Relaxed structures from a DFT study of Co substituting for Ru at the Σ9 (221)[1-10] symmetric tilt grain boundary in CsCl-type RuAl

They can include metastable forms and reference structures, such as a clean host or a free molecule. Learned potentials proposed many of the starting structures, and made any amorphous part.

A slab (Al72CoRu71, net moment 9 μB), relaxed in r2SCAN with the first 21 atoms held:
144
Lattice="6.328 6.328 0 -6.328 6.328 0 0 0 36.23" pbc="T T F"
Al -2.109 6.254 15.664
Al 2.109 6.254 15.664
Al 0 12.582 15.664
Ru -4.219 7.867 16.067
Ru 0 7.867 16.067
Ru 4.219 7.867 16.067
Ru -2.109 4.2 17.331
Ru 2.109 4.2 17.331
Al -4.219 5.71 17.33
Al 0 5.71 17.33
Al 4.219 5.71 17.33
Ru 0 10.528 17.331
Al 0 2.807 17.37
Al -2.109 9.135 17.37
Al 2.109 9.135 17.37
Ru -4.219 7.859 18.601
Ru 0 7.859 18.601
Ru 4.219 7.859 18.601
Al -2.109 6.256 18.995
Al 2.109 6.256 18.995
Al 0 12.584 18.995
Ru -4.23 4.96 6.487
Ru 4.225 4.961 6.486
Ru -0.002 5.169 6.473
Al -0.002 0.096 6.823
Al -2.161 6.437 6.795
Al 2.156 6.438 6.795
Co -0.002 7.613 7.324
Ru -4.235 7.723 7.265
Ru 4.232 7.723 7.265
Al -0.001 2.807 7.737
Al -2.103 9.046 7.766
Al 2.099 9.046 7.767
Ru -2.146 4.209 8.036
Ru 2.143 4.21 8.035
Ru -0.002 10.504 8.04
Al -4.228 5.659 8.835
Al 4.226 5.66 8.835
Al -0.001 5.549 8.871
Ru -0.001 0.705 9.281
Ru -2.085 7.016 9.254
Ru 2.083 7.016 9.255
Al -4.208 8.443 9.737
Al 4.206 8.443 9.737
Al -0.001 8.463 9.767
Ru -0.001 3.469 10.215
Ru -2.107 9.826 10.2
Ru 2.105 9.826 10.2
Al -2.112 4.874 10.674
Al 2.111 4.874 10.674
Al -0.001 11.21 10.67
Ru -4.219 6.326 11.226
Ru 0 6.329 11.212
Ru 4.219 6.326 11.226
Al -0.001 1.429 11.787
Al -2.109 7.766 11.773
Al 2.108 7.766 11.773
Ru -2.11 2.812 12.234
Ru 2.108 2.812 12.235
Ru -0.001 9.143 12.24
Al -0.001 4.192 12.683
Al -2.111 10.513 12.682
Al 2.109 10.513 12.683
Ru -2.112 5.633 13.169
Ru 2.11 5.632 13.169
Ru -0.001 11.958 13.168
Al -4.219 7.008 13.649
Al -0.001 7.004 13.643
Al 4.218 7.008 13.649
Ru 0.001 2.113 14.408
Ru -2.108 8.438 14.402
Ru 2.109 8.438 14.402
Al -2.112 3.614 14.674
Al 2.113 3.614 14.674
Al 0 9.943 14.678
Ru -4.22 4.898 15.14
Ru 0 4.895 15.141
Ru 4.22 4.898 15.14
Ru -4.219 4.89 19.518
Ru 0 4.89 19.518
Ru 4.218 4.89 19.518
Al -2.11 3.607 19.982
Al 2.109 3.607 19.982
Al 0 9.935 19.982
Ru 0 2.097 20.278
Ru -2.109 8.425 20.279
Ru 2.109 8.425 20.279
Al -4.219 6.988 21.029
Al -0.001 6.988 21.03
Al 4.218 6.988 21.029
Ru -2.11 5.624 21.489
Ru 2.108 5.624 21.489
Ru -0.001 11.952 21.489
Al -0.001 4.188 21.975
Al -2.11 10.516 21.975
Al 2.109 10.516 21.975
Ru -2.11 2.798 22.42
Ru 2.109 2.798 22.42
Ru -0.001 9.126 22.42
Al -0.001 1.427 22.899
Al -2.11 7.755 22.899
Al 2.109 7.755 22.899
Ru -4.22 6.321 23.477
Ru -0.001 6.321 23.477
Ru 4.218 6.321 23.477
Al -2.11 4.882 23.955
Al 2.109 4.882 23.955
Al -0.001 11.21 23.955
Ru 0 3.507 24.444
Ru -2.11 9.835 24.443
Ru 2.109 9.834 24.443
Al -2.11 2.122 24.914
Al 2.109 2.123 24.914
Al 0 8.45 24.914
Ru 0 0.68 25.411
Ru -2.109 7.008 25.411
Ru 2.109 7.008 25.411
Al -4.219 5.586 25.973
Al 0 5.586 25.973
Al 4.218 5.586 25.973
Ru -2.11 4.217 26.448
Ru 2.109 4.217 26.448
Ru -0.001 10.544 26.448
Al -0.001 2.788 26.904
Al -2.11 9.116 26.904
Al 2.108 9.115 26.904
Ru -4.219 7.711 27.359
Ru -0.001 7.711 27.359
Ru 4.218 7.711 27.359
Al -0.001 0 27.902
Al -2.11 6.328 27.902
Al 2.108 6.328 27.902
Ru -4.22 4.895 28.494
Ru -0.001 4.895 28.494
Ru 4.217 4.895 28.494
Al -2.11 3.473 28.871
Al 2.109 3.473 28.871
Al -0.001 9.801 28.871
Ru 0 2.109 29.372
Ru -2.11 8.437 29.372
Ru 2.109 8.437 29.372
Al -4.22 7.091 29.735
Al -0.001 7.091 29.735
Al 4.218 7.091 29.735

A slab (Al72CoRu71, net moment 9.3 μB), relaxed in r2SCAN with the first 21 atoms held:
144
Lattice="6.328 6.328 0 -6.328 6.328 0 0 0 36.23" pbc="T T F"
Al -2.109 6.254 15.664
Al 2.109 6.254 15.664
Al 0 12.582 15.664
Ru -4.219 7.867 16.067
Ru 0 7.867 16.067
Ru 4.219 7.867 16.067
Ru -2.109 4.2 17.331
Ru 2.109 4.2 17.331
Al -4.219 5.71 17.33
Al 0 5.71 17.33
Al 4.219 5.71 17.33
Ru 0 10.528 17.331
Al 0 2.807 17.37
Al -2.109 9.135 17.37
Al 2.109 9.135 17.37
Ru -4.219 7.859 18.601
Ru 0 7.859 18.601
Ru 4.219 7.859 18.601
Al -2.109 6.256 18.995
Al 2.109 6.256 18.995
Al 0 12.584 18.995
Ru -4.22 4.965 6.489
Ru -0.001 4.966 6.49
Ru 4.217 4.966 6.489
Al -0.001 0.102 6.808
Al -2.111 6.43 6.808
Al 2.108 6.431 6.807
Ru -4.221 7.699 7.257
Ru -0.002 7.698 7.257
Ru 4.217 7.698 7.257
Al -0.002 2.719 7.772
Al -2.111 9.047 7.772
Al 2.108 9.047 7.772
Ru -2.111 4.198 8.023
Ru 2.107 4.198 8.022
Ru -0.002 10.525 8.023
Al -4.22 5.65 8.837
Al -0.002 5.65 8.838
Al 4.217 5.65 8.838
Ru -0.001 0.683 9.279
Ru -2.111 7.011 9.279
Ru 2.108 7.011 9.278
Al 2.108 2.109 9.739
Al -0.001 8.437 9.739
Al 4.217 8.437 9.738
Ru -0.001 3.494 10.2
Ru -2.111 9.822 10.2
Ru 2.108 9.822 10.2
Al -2.11 4.873 10.67
Al 2.108 4.873 10.67
Al -0.001 11.201 10.669
Ru -4.219 6.319 11.228
Ru 0 6.319 11.229
Ru 4.218 6.319 11.228
Al -0.001 1.436 11.774
Al -2.11 7.763 11.774
Al 2.109 7.763 11.774
Ru -2.11 2.812 12.232
Ru 2.109 2.812 12.232
Ru -0.001 9.14 12.232
Al -0.001 4.18 12.684
Al -2.11 10.508 12.684
Al 2.108 10.508 12.684
Ru -2.111 5.631 13.167
Ru 2.108 5.631 13.167
Ru -0.001 11.959 13.167
Al -4.219 7.009 13.649
Al -0.001 7.009 13.649
Al 4.218 7.009 13.649
Ru 0.001 2.11 14.4
Ru -2.109 8.438 14.4
Ru 2.11 8.438 14.4
Al -2.109 3.613 14.673
Al 2.11 3.612 14.673
Al 0 9.94 14.673
Ru -4.218 4.896 15.14
Ru 0 4.896 15.14
Ru 4.219 4.896 15.14
Ru -4.219 4.891 19.518
Ru 0 4.891 19.518
Ru 4.219 4.891 19.518
Al -2.109 3.608 19.983
Al 2.109 3.608 19.982
Al 0 9.935 19.983
Ru 0 2.098 20.279
Ru -2.11 8.426 20.276
Ru 2.11 8.426 20.275
Al -4.219 6.99 21.031
Al 0 6.991 21.029
Al 4.218 6.99 21.031
Ru -2.109 5.625 21.488
Ru 2.107 5.625 21.488
Ru -0.001 11.952 21.488
Al 0 4.186 21.974
Al -2.109 10.517 21.975
Al 2.108 10.517 21.975
Ru -2.112 2.8 22.419
Ru 2.111 2.8 22.419
Ru 0 9.128 22.423
Al 0 1.428 22.897
Al -2.111 7.754 22.898
Al 2.11 7.754 22.898
Ru -4.222 6.318 23.476
Ru -0.001 6.32 23.475
Ru 4.221 6.318 23.476
Al -2.113 4.883 23.955
Al 2.112 4.883 23.955
Al 0 11.21 23.956
Ru 0 3.507 24.441
Ru -2.096 9.837 24.451
Ru 2.095 9.837 24.451
Al -2.109 2.122 24.91
Al 2.109 2.121 24.909
Al 0 8.453 24.91
Ru 0 0.661 25.409
Ru -2.108 7.011 25.408
Ru 2.109 7.011 25.408
Al -4.234 5.579 25.965
Al 0 5.584 25.971
Al 4.234 5.579 25.966
Ru -2.122 4.216 26.444
Ru 2.121 4.216 26.444
Co 0 10.54 26.422
Al -0.001 2.787 26.895
Al -2.101 9.121 26.896
Al 2.1 9.121 26.896
Ru -4.219 7.707 27.349
Ru 0 7.734 27.341
Ru 4.218 7.707 27.349
Al -2.108 6.326 27.897
Al 2.107 6.326 27.897
Al -0.001 12.646 27.868
Ru -4.258 4.897 28.459
Ru -0.001 4.89 28.483
Ru 4.257 4.897 28.46
Al 0 9.805 28.822
Al -2.122 3.479 28.862
Al 2.122 3.479 28.862
Ru 0 2.104 29.356
Ru -2.097 8.441 29.356
Ru 2.097 8.441 29.356
Al -4.2 7.096 29.722
Al 0 7.078 29.721
Al 4.199 7.096 29.723

A slab (Al72CoRu71, net moment 8.8 μB), relaxed in r2SCAN with the first 21 atoms held:
144
Lattice="6.328 6.328 0 -6.328 6.328 0 0 0 36.23" pbc="T T F"
Al -2.109 6.254 15.664
Al 2.109 6.254 15.664
Al 0 12.582 15.664
Ru -4.219 7.867 16.067
Ru 0 7.867 16.067
Ru 4.219 7.867 16.067
Ru -2.109 4.2 17.331
Ru 2.109 4.2 17.331
Al -4.219 5.71 17.33
Al 0 5.71 17.33
Al 4.219 5.71 17.33
Ru 0 10.528 17.331
Al 0 2.807 17.37
Al -2.109 9.135 17.37
Al 2.109 9.135 17.37
Ru -4.219 7.859 18.601
Ru 0 7.859 18.601
Ru 4.219 7.859 18.601
Al -2.109 6.256 18.995
Al 2.109 6.256 18.995
Al 0 12.584 18.995
Ru -4.348 4.885 6.53
Ru 4.346 4.885 6.529
Ru -0.001 5.017 6.512
Al -0.001 0.118 6.789
Al -2.182 6.401 6.811
Al 2.18 6.401 6.811
Ru -4.245 7.715 7.267
Ru -0.001 7.716 7.251
Ru 4.243 7.715 7.267
Al -0.001 2.737 7.778
Al -2.137 9.022 7.769
Al 2.135 9.022 7.77
Co -0.001 10.496 7.923
Ru -2.102 4.195 8.038
Ru 2.098 4.196 8.038
Al -4.197 5.665 8.827
Al 4.196 5.665 8.827
Al -0.001 5.655 8.853
Ru -0.001 0.666 9.269
Ru -2.106 7.017 9.277
Ru 2.104 7.017 9.277
Al -4.22 8.433 9.742
Al -0.001 8.414 9.747
Al 4.218 8.433 9.742
Ru -0.001 3.491 10.21
Ru -2.094 9.828 10.183
Ru 2.092 9.828 10.183
Al -2.112 4.875 10.669
Al 2.111 4.875 10.669
Al -0.001 11.217 10.707
Ru -4.219 6.315 11.223
Ru 0 6.31 11.238
Ru 4.218 6.315 11.223
Al 0 1.428 11.771
Al -2.109 7.761 11.772
Al 2.108 7.761 11.772
Ru -2.114 2.812 12.229
Ru 2.112 2.812 12.229
Ru -0.001 9.139 12.226
Al -0.001 4.173 12.689
Al -2.108 10.51 12.681
Al 2.106 10.51 12.682
Ru -2.109 5.63 13.168
Ru 2.107 5.63 13.168
Ru -0.001 11.961 13.179
Al -4.217 7.008 13.645
Al 4.216 7.008 13.645
Al -0.001 7.011 13.652
Ru 0 2.108 14.394
Ru -2.112 8.439 14.398
Ru 2.113 8.439 14.398
Al -2.107 3.612 14.672
Al 2.108 3.612 14.672
Al 0 9.938 14.672
Ru -4.218 4.895 15.14
Ru 0 4.897 15.142
Ru 4.218 4.895 15.14
Ru -4.219 4.89 19.518
Ru 0 4.89 19.518
Ru 4.219 4.89 19.518
Al -2.109 3.608 19.982
Al 2.109 3.607 19.982
Al 0 9.935 19.982
Ru 0 2.097 20.279
Ru -2.11 8.425 20.278
Ru 2.109 8.425 20.278
Al -4.219 6.988 21.029
Al 0 6.988 21.029
Al 4.218 6.988 21.029
Ru -2.11 5.624 21.489
Ru 2.109 5.623 21.489
Ru -0.001 11.951 21.489
Al 0 4.188 21.975
Al -2.11 10.516 21.975
Al 2.109 10.516 21.975
Ru -2.11 2.798 22.42
Ru 2.109 2.797 22.42
Ru 0 9.126 22.42
Al 0 1.427 22.899
Al -2.11 7.755 22.899
Al 2.109 7.755 22.899
Ru -4.219 6.321 23.477
Ru -0.001 6.321 23.477
Ru 4.218 6.321 23.477
Al -2.11 4.882 23.955
Al 2.109 4.881 23.955
Al 0 11.209 23.955
Ru 0 3.506 24.443
Ru -2.109 9.834 24.443
Ru 2.109 9.834 24.443
Al -2.109 2.122 24.914
Al 2.109 2.122 24.914
Al 0 8.45 24.914
Ru 0 0.68 25.411
Ru -2.109 7.008 25.411
Ru 2.11 7.008 25.411
Al -4.219 5.585 25.973
Al 0 5.586 25.973
Al 4.219 5.585 25.973
Ru -2.11 4.216 26.448
Ru 2.109 4.216 26.448
Ru 0 10.544 26.448
Al 0 2.787 26.904
Al -2.11 9.115 26.904
Al 2.109 9.115 26.904
Ru -4.219 7.711 27.359
Ru 0 7.711 27.359
Ru 4.218 7.711 27.359
Al -0.001 0 27.902
Al -2.11 6.328 27.902
Al 2.109 6.328 27.902
Ru -4.219 4.894 28.494
Ru -0.001 4.894 28.494
Ru 4.218 4.894 28.494
Al -2.11 3.473 28.87
Al 2.109 3.473 28.87
Al 0 9.801 28.871
Ru 0 2.109 29.372
Ru -2.109 8.437 29.372
Ru 2.109 8.437 29.372
Al -4.219 7.09 29.735
Al -0.001 7.09 29.735
Al 4.218 7.09 29.735
